Interstitial Fe in C (space group Fd-3m) (charge +1, 1 unpaired electron) was studied in r2SCAN, where its Fe–C distance (5th to 6th nearest C atoms) equals 1.86 Å, its k_stretch(Fe–C) for the 5th–6th nearest C equals 16.1 eV/Å², its d(Fe–C) for the 7th nearest C atom equals 1.87 Å, its spring constant along the line from iron to the 7th closest carbon atom equals 14.5 eV/Å², its d(Fe–C) for the 8th nearest C atom equals 1.95 Å and its spring constant along the line from iron to the 8th closest carbon atom equals 13.9 eV/Å².

Fe on Si's site in 3C-SiC (space group F-43m) (charge +1, 1 unpaired electron) was studied in r2SCAN, where its interatomic separation r(Fe-C) for the 4 C atoms closest to Fe equals 1.89 Å and its stretching force constant between iron and each of its 4 nearest carbon atoms equals 9.2 eV/Å².